Calculated properties

formula & symmetry & system & functional & result \\
\hline
Y3Cu & P4/mmm & (110) surface, 7.3 Å film & DFT (PBEsol) & surface energy 1.06 J/m2 \\
Mg2HgZnS4 & I-42m & Sb substituting for Zn, 1 in 5 & HLE16 & largest spin moment on one atom 0.309 μB \\